* sodium gold carbide (NaAuC2) in P4/mmm, no. 123, (110) surface, 13.1 Å film: HSE06 VBM depth below vacuum 6.14 eV